Computed values

r2SCAN+U run on vanadium borate [P21/m] finished: energy above hull (E_hull) = 45 meV/atom, ρ = 3.85 g cm⁻³